Simulation summary

Crystal & Case & Theory & Remark & Result \\
\hline
reaction SiH4* + Br* → SiH3* + HBr* on Si-terminated ZrSi2(021) (axes c < a < b) & - & optB88-vdW//rev-vdW-DF2 & not checked against measurements & energy of reaction with all species adsorbed separately 0.74 eV \\
CH3CH2CH2CH3* → CH3CH2CH2CH2* + H* on Mo(110) & - & rev-vdW-DF2 & not checked against measurements & energy of reaction with all species adsorbed separately -0.75 eV \\
AlCl3* → AlCl2* + Cl* on Ru(0001) & - & r2SCAN+rVV10//rev-vdW-DF2 & this method puts whole depositions too far uphill & energy of reaction with all species adsorbed separately -0.37 eV \\
(0001) face of β-Si3N4 bearing 6.0 NH2 and 6.0 NH per 100 Å² & reaction N-SiH2I* + H → N-SiHI* + H2 (hydrogen abstraction by a radical; following N-H* + SiH2I2 → N-SiH2I* + HI; the grafted Si is bonded to one NH of the surface), simulation box cross-sectional area: 1.50 nm2 & HSE06-D3(BJ)//r2SCAN+rVV10 with a ωB97M-V cluster correction & not checked against measurements & reaction energy from separated reactants to separated products -0.61 eV; reaction energy from isolated reactants to adsorbed products (before desorption) -0.69 eV; desorption energy of the gaseous byproduct 0.07 eV \\
WO2Cl* → WOCl* + O* on W(110) & - & r2SCAN+rVV10//rev-vdW-DF2 & this method puts whole depositions too far uphill & energy of reaction with all species adsorbed separately -0.94 eV \\
α-cristobalite SiO2(101) with 4.9 single Si-OH groups per nm² & reaction O-SiH(NMe2)2* + O → O-SiH(NMe2)(NMeCH2)* + OH (hydrogen abstraction by a radical; following O-H* + SiH(NMe2)3 → O-SiH(NMe2)2* + HNMe2; the grafted Si is bonded to one O of the surface), slab model with a 1.63 nm² lateral cell & r2SCAN+rVV10 & not checked against measurements & reaction energy from separated reactants to separated products -0.62 eV; reaction energy at the most stable site found, from separated reactants to separated products -0.67 eV \\
the reaction HBr* + O* → OH* + Br* on Mo/N-terminated β-Mo2N(001) & - & r2SCAN+rVV10//rev-vdW-DF2 & not checked against measurements & energy of reaction with all species adsorbed separately -2.03 eV \\
amorphous TiO2 with 4.1 OH/nm² & reaction [C2H5O]* + HfCl4 → Cl* + [C2H5O]HfCl3 at a full inhibitor layer of ethanol (bound by EtOH + OH* → C2H5O* + H2O; 4.1 per nm²), less one molecule per cell,, 1.46 nm² of surface per supercell & optB88-vdW//r2SCAN+rVV10 & not checked against measurements; one patch of a glass that a learned potential made & reaction energy from the separated reactants to the separated products -0.06 eV \\
fluorosilicate glass (SiOF) with 7% F (modelled as Si36F8O68) & reaction Si-F + H2 → Si-H + HF of one molecule with one Si-F bond, mean over 3 typical bonds & PBE0-D3(BJ) on r2SCAN+rVV10 geometries & the same calculation in r2SCAN+rVV10 missed its lab check on reaction energies; the glass is a bond-switching model & overall reaction energy from the separated molecule and glass to the reacted glass and gaseous by-product (negative if exothermic) 1.28 eV \\
ScSi(010) surface reaction cyclo[CH(SiCl2)CHCHCHCH](ad) → cyclo[CH(SiCl)CHCHCHCH](ad) + Cl(ad) (Sc/Si-terminated, axis convention c < a < b) & - & rev-vdW-DF2 & not checked against measurements; the program warned about an electronic state & energy of reaction with all species adsorbed separately 0.21 eV \\
clean (100)-oriented TiN surface & reaction HfCp(OMe)3 → Hf(C5H5)(OMe)2* + OMe* (HfCp(OMe)3 = (cyclopentadienyl)trimethoxohafnium), 1.16 nm² of surface per supercell & optB88-vdW//r2SCAN+rVV10 & not checked against measurements & reaction energy to the adsorbed products, relative to the separated reactants -2.50 eV \\
clean a-HfO2 surface & reaction [C2H6N]* + MoO2Cl2 → Cl* + [C2H6N]MoO2Cl at a full inhibitor layer of (dimethylamino)trimethylsilane (bound by SiMe3(NMe2) → SiC3H9* + C2H6N*; 0.8 per nm²), 1.19 nm² of surface per supercell & optB88-vdW//r2SCAN+rVV10 & not checked against measurements; in the adsorbed product the ligand only bridges to the surface; one patch of a glass that a learned potential made & reaction energy to the adsorbed products, relative to the separated reactants -0.60 eV \\
dissociation of adsorbed cyclo[C(CH2CH3)(O)CHCHCHCH] into adsorbed EtCp and adsorbed O on the Rh(211) surface & - & optB88-vdW//rev-vdW-DF2 & not checked against measurements & energy of reaction with all species adsorbed separately -0.98 eV \\
the reaction Cu(P(CH3)3)(Cp)* + O* → Cu(cyclo[CCHCHCHCH])(P(CH3)3)* + OH* on Cu(111) & - & rev-vdW-DF2 & this method puts whole depositions too far uphill & energy of reaction with all species adsorbed separately -1.01 eV \\
reaction Ta((CH3)3CN)(N(CH3)2)2(NH)* → Ta((CH3)3CN)(HN(CH3)2)(N(CH3)2)N* on N-terminated ε-TaN(10-11) & - & RPBE//rev-vdW-DF2 & this method puts whole depositions too far uphill & energy of reaction with all species adsorbed separately -0.20 eV \\
amorphous MoO3 with 4.1 OH/nm² (model of the native oxide on Mo) & reaction OH* + BuPO3H2 → O2P(OH)Bu* + H2O (BuPO3H2 = butylphosphonic acid), 1.46 nm² of surface per supercell & rev-vdW-DF2//r2SCAN+rVV10 & not checked against measurements; one patch of a glass that a learned potential made; the path is probably at a poor site & reaction energy to the adsorbed products, relative to the separated reactants -1.25 eV; reaction energy from the separated reactants to the separated products -0.18 eV; desorption energy E_des of the gas-phase product 1.07 eV \\
the reaction SiHCl2* → SiCl2* + H* on Ni(111) & - & rev-vdW-DF2 & not checked against measurements & energy of reaction with all species adsorbed separately -0.65 eV \\
clean Ge-terminated Si(001)-(2×1) & reaction As (second layer) + Ge (top layer) → As (top layer) + Ge (second layer) (direct exchange between the top two layers; the two bonded atoms swap places directly, with no adatom or vacancy to help), slab model with a 2.36 nm² lateral cell & RPBE//r2SCAN+rVV10 & not checked against measurements & energy of the products relative to the reactants -0.41 eV \\
a-Si2N2O (NH2: 1.7 nm⁻², OH: 3.4 nm⁻², NH: 3.4 nm⁻²) & reaction O-H* + PCl3 → O-PCl2* + HCl, 1.18 nm² of surface per supercell & r2SCAN+rVV10 & not checked against measurements; its edge-sharing tetrahedra may be unusually reactive; one patch of a glass that a learned potential made; the slab has a lower form & reaction energy from the separated reactants to the separated products -0.37 eV; overall reaction energy, separated reactants to separated products (annealed surface) -0.48 eV \\
reaction CuI* + H* → Cu* + HI* on Al-terminated θ-CuAl2(001) & - & optB88-vdW//rev-vdW-DF2 & this method puts whole depositions too far uphill; the surface itself rearranges & energy of reaction with all species adsorbed separately 1.74 eV \\
hydrogenated amorphous silicon nitride (SiN:H) with 20% H (modelled as Si44N62H26) & reaction Si-H + H2S → Si-SH + H2 of one molecule with one Si-H bond, at one 1.47 Å bond picked for a low transition state, with the attacked Si bonded to 1 H and 3 N, and the leaving H to 1 Si & rev-vdW-DF2 on r2SCAN+rVV10 geometries & the same calculation in r2SCAN+rVV10 missed its lab check on reaction energies; the glass is a bond-switching model & overall reaction energy from the separated molecule and glass to the reacted glass and gaseous by-product (negative if exothermic) 0.06 eV \\
silicon-rich hydrogenated amorphous silicon nitride (SiN:H) with 13% H (modelled as Si52N56H16) & reaction Si-H + HF → Si-F + H2 of one molecule with one Si-H bond, at one 1.47 Å bond picked as typical, with the attacked Si bonded to 1 H and 3 N, and the leaving H to 1 Si & PBE0-D3(BJ) on r2SCAN+rVV10 geometries & the same calculation in r2SCAN+rVV10 missed its lab check on reaction energies; the glass is a bond-switching model & overall reaction energy from the separated molecule and glass to the reacted glass and gaseous by-product (negative if exothermic) -1.20 eV \\
reaction Ir(acac)* → Ir(CH3C(O)CHC(CH2)O)* + H* on Si-terminated IrSi(011) (axes b < a < c) & acac: acetylacetonate & optB88-vdW//rev-vdW-DF2 & this method puts whole depositions too far uphill & energy of reaction with all species adsorbed separately 0.12 eV \\
cyclo[CH2CH2CH2CH2CH2]* to cyclo[CH2CH2CH2CH2CH]* + H* over Ru/Si-terminated CsCl-type RuSi(110) & - & rev-vdW-DF2 & not checked against measurements & energy of reaction with all species adsorbed separately 0.59 eV \\